Calculated properties

We ran r2SCAN meta-GGA on W$_{2}$MnB$_{2}$ (P4/mbm, No. 127) and found that its field gradient Vzz (B) is -0.27 ×10²¹ V/m², its field gradient's asymmetry (B) is 0.36, its quadrupole coupling size (B) is 0.265 MHz and its highest NQR line (B) is 0.135 MHz.

We ran r2SCAN meta-GGA on ScAl$_{3}$C$_{3}$ (P6$_{3}$/mmc, No. 194) and found that its field gradient Vzz (Sc) is -0.157 ×10²¹ V/m², its field gradient's asymmetry (Sc) is 0.00, its quadrupole coupling size (Sc) is 0.837 MHz and its highest NQR line (Sc) is 0.179 MHz.

When KLi$_{2}$SnF$_{8}$ (P$\bar{1}$, No. 2) is calculated with r2SCAN meta-GGA, the field gradient Vzz (K) is 1.81 ×10²¹ V/m², the field gradient's asymmetry (K) is 0.68, the quadrupole coupling size (K) is 2.64 MHz, the highest NQR line (K) is 1.42 MHz, the field gradient Vzz (Li) is 0.156 ×10²¹ V/m² and the field gradient's asymmetry (Li) is 0.24.

When Rb$_{2}$In$_{2}$Sb$_{2}$O (C2/m, No. 12) is calculated with r2SCAN+rVV10, the field gradient Vzz (O) is 10.9 ×10²¹ V/m², the field gradient's asymmetry (O) is 0.01, the quadrupole coupling size (O) is 6.74 MHz and the highest NQR line (O) is 2.02 MHz.